DFT results

According to r2SCAN + transition-state theory, interstitial hydrogen in low-density amorphous InGaZnO<sub>4</sub> (5.53 g/cm³) (sample #4, 168 atoms) (remark: a learned potential made the glass; the activation energy is too high, to judge by measurements; corrected for the glass's own relaxation) has a log10 of the defect's diffusivity in cm²/s (charge +1, at 100 °C) of -18.6, a log10 of the defect's diffusivity in cm²/s (charge +1, at 200 °C) of -15.0, a log10 of the defect's diffusivity in cm²/s (charge +1, at 300 °C) of -12.7 and a log10 of the defect's diffusivity in cm²/s (charge +1, at 400 °C) of -11.1.